Simulation summary

orthorhombic distrontium silicide; LAK; density 3.35 g/cm³; energy above competing phases 12 meV/atom
Hg2GeS4 (space group No. 82); r2SCAN+rVV10; density 6.13 g/cm³; energy above competing phases 5 meV/atom; cohesive energy 2.85 eV/atom